First-principles data

## orthorhombic PbCaO3
MACE-MPA-0 (machine-learned potential) results
formation enthalpy: -1.90 eV atom⁻¹

## GaAl3Au2Rh4Mn2Ti4 (Fmm2)
PET-OMat-S (machine-learned potential) results
G_H: 67.38 GPa
Young's modulus (Voigt–Reuss–Hill average): 179.0 GPa
largest normal-mode wavenumber at the simulation cell's Brillouin-zone center: 353.9 1/cm
ΔH_mix relative to Ti2MnRh2AuGa2 (P-4m2) and Ti2MnRh2AuAl2 (P-4m2): -0.263 meV/atom
Poisson's ratio (Hill): 0.328
polycrystalline P-wave velocity: 5.397 km/s